{"compound": "HP-LaPtSn", "system": "(11-21)-oriented surface", "method": "r²SCAN", "remark": "on the PtSn side of (11−21), with the saddle 0.57 eV below the gas", "barrier to splitting gaseous H2O in r2SCAN [eV]": 0.00}
{"compound": "Zr2SnN", "space_group": "P63/mmc, hexagonal", "system": "(0001)-oriented surface", "method": "the study of a molecule's splitting in DFT (r2SCAN, on a path from the gas that only a learned potential relaxed)", "remark": "on the Zr side of (0001)", "barrier to splitting gaseous H2O in r2SCAN [eV]": 0.00}
{"compound": "Hf2ZrC3", "space_group": "P-3m1", "system": "(10-12) surface", "method": "r²SCAN", "remark": "on (10−12), with the saddle 0.42 eV below the gas", "barrier to splitting gaseous H2O in r2SCAN [eV]": 0.00}
{"compound": "YFe2Ge2", "space_group": "I4/mmm, tetragonal", "system": "(103)-oriented surface", "method": "r²SCAN", "remark": "on (103), with the saddle 0.09 eV below the gas", "barrier to splitting gaseous H2O in r2SCAN [eV]": 0.00}
{"compound": "Ru4ZnP2", "space_group": "Pnma", "system": "(100) surface", "method": "r²SCAN", "remark": "on (100), O next to Zn, H to Ru", "barrier to splitting gaseous H2O in r2SCAN [eV]": 0.45, "barrier to splitting adsorbed H2O in r2SCAN [eV]": 0.86, "transition-state energy for splitting H2O in r2SCAN [eV]": 0.45, "energy of H2O's fragments side by side in r2SCAN [eV]": 0.00}
{"compound": "Ti2TaSi2", "space_group": "P4/mbm, tetragonal", "system": "(211)-oriented surface", "method": "r²SCAN", "remark": "on (211), with the saddle 1.03 eV below the gas", "barrier to splitting gaseous H2O in r2SCAN [eV]": 0.00}
{"compound": "rhombohedral perovskite lanthanum gallate", "system": "(10-14)-oriented surface", "method": "r²SCAN", "remark": "on (10−14), with the saddle 0.68 eV below the gas", "barrier to splitting gaseous H2O in r2SCAN [eV]": 0.00}
{"compound": "La4YTe7", "space_group": "Cm, monoclinic", "system": "(001)-oriented surface", "method": "r²SCAN", "remark": "on the first side of (001), with the saddle 0.14 eV below the gas", "barrier to splitting gaseous H2O in r2SCAN [eV]": 0.00}
{"compound": "Ta5GeSi2", "space_group": "I4/mcm, tetragonal", "system": "(213)-oriented surface", "method": "r²SCAN", "remark": "on (213), with the saddle 0.96 eV below the gas", "barrier to splitting gaseous H2O in r2SCAN [eV]": 0.00}
{"compound": "Zr5ZnPb3", "space_group": "P63/mcm", "system": "(0001) surface", "method": "r²SCAN", "remark": "on (0001), with the saddle 0.84 eV below the gas", "barrier to splitting gaseous H2O in r2SCAN [eV]": 0.00}
{"compound": "BaAg12", "space_group": "I4/mmm", "system": "(101) surface", "method": "r²SCAN", "remark": "on the BaAg4 side of (101), next to Ag and Ba", "barrier to splitting gaseous H2O in r2SCAN [eV]": 0.16, "barrier to splitting adsorbed H2O in r2SCAN [eV]": 0.89, "transition-state energy for splitting H2O in r2SCAN [eV]": 0.156, "energy of H2O's fragments side by side in r2SCAN [eV]": -0.88}
{"compound": "TiTa4S10", "space_group": "R3m, rhombohedral", "system": "(0001)-oriented surface", "method": "r²SCAN", "remark": "on the second side of (0001), next to S", "barrier to splitting gaseous H2O in r2SCAN [eV]": 2.47, "energy of H2O's fragments side by side in r2SCAN [eV]": 1.94, "transition-state energy for splitting H2O in r2SCAN [eV]": 2.468}
{"compound": "NpIn3", "space_group": "Pm-3m, cubic", "system": "(111)-oriented surface", "method": "r²SCAN", "remark": "on (111), with the saddle 0.04 eV below the gas", "barrier to splitting gaseous H2O in r2SCAN [eV]": 0.00}
{"compound": "Hf3FeN", "space_group": "Cmcm, orthorhombic", "system": "(130)-oriented surface", "method": "r²SCAN", "remark": "on (130), with the saddle 0.70 eV below the gas", "barrier to splitting gaseous H2O in r2SCAN [eV]": 0.00}
{"compound": "Sc2Ta3Ge4", "space_group": "Pnma, orthorhombic", "system": "(010)-oriented surface", "method": "r²SCAN", "remark": "on (010), with the saddle 0.83 eV below the gas", "barrier to splitting gaseous H2O in r2SCAN [eV]": 0.00}
{"compound": "V2Sb", "space_group": "I4/mmm, tetragonal", "system": "(100)-oriented surface", "method": "r²SCAN", "remark": "on (100), with the saddle 1.05 eV below the gas", "barrier to splitting gaseous H2O in r2SCAN [eV]": 0.00}